Computed values

- AgAu (10-10) (space group R-3m), 4.2 Å film: DFT (PBE) work function 4.83 eV
- CoTe2 (010) (space group Pnnm), 18.6 Å film: DFT-LDA work function 4.94 eV
- Nb2GeSe (space group Imm2), (100) surface, 3.4 Å film: DFT (PBE) work function 4.78 eV
- CrHf2N3 (10-10) (space group P-3m1), 11.0 Å film: DFT (PBE) work function 3.78 eV